Simulation summary

GGA-PBEsol gives the tetragonal WCr<sub>4</sub> (110) surface (I4/m) (13.7 Å thin film) a work function of 3.95 eV. r²SCAN+SOC predicts that the orthorhombic VIr<sub>2</sub>Al<sub>8</sub> (001) surface (Immm) (5.5 Å thin film) has a work function of 4.54 eV. r²SCAN+D3(BJ)-ATM predicts that the orthorhombic HfTi<sub>2</sub>Sb (001) surface (Cmcm) (7.8 Å thin film) has a work function of 4.01 eV. r²SCAN gives the (110) surface of Nb2CrRuN2 (P4mm) (6.4 Å film) a work function of 3.70 eV. r²SCAN+D3(BJ)+SOC gives the orthorhombic Ta<sub>5</sub>Ru<sub>6</sub>Cu (001) surface (Immm) (13.1 Å thin film) a work function of 4.86 eV. r²SCAN predicts that the (010) surface of CaMgAuIn (Cmc21) (10.4 Å film) has a work function of 2.80 eV. r²SCAN predicts that the monoclinic La<sub>3</sub>Ag<sub>4</sub>Sn<sub>2</sub>Ge<sub>2</sub> (110) surface (C2/m) (12.9 Å thin film) has a work function of 3.49 eV. GGA-PBEsol gives the tetragonal TiTaNiAu (110) surface (P4mm) (6.7 Å thin film) a work function of 4.49 eV. r²SCAN gives the monoclinic Sc<sub>5</sub>S<sub>2</sub> (100) surface (C2/c) (14.5 Å thin film) a work function of 3.47 eV. HSEsol predicts that the monoclinic Ti<sub>2</sub>Nb<sub>3</sub>Ru<sub>5</sub> (100) surface (C2/m) (6.5 Å thin film) has a work function of 3.66 eV. HSE gives the hexagonal Zr<sub>4</sub>InC<sub>2</sub>S (11-20) surface (P-6m2) (5.0 Å thin film) a work function of 3.43 eV. rVV10 predicts that a thin (11-20)-oriented layer of CuO<sub>2</sub>Br (around 9 Å in thickness, indices relative to the ordered structure's axes, outermost Cu exchanged for Ag) has a work function of 5.58 eV. HSE03 predicts that the (110) surface of TiIrCoAl (P4mm) (10.6 Å film) has a work function of 4.62 eV. HSE gives the (100) surface of WAlO4 (Cmmm) (15.9 Å film) (remark: doubtful: the k-mesh, or the interpolation on it, may be too coarse) a work function of 7.29 eV. HSE predicts that the (100) surface of BaCaPt (P4/nmm) (7.1 Å film) has a work function of 2.58 eV. GGA-PBEsol gives the orthorhombic LaRh<sub>2</sub>Zn<sub>5</sub> (010) surface (Immm) (7.5 Å thin film) a work function of 4.06 eV.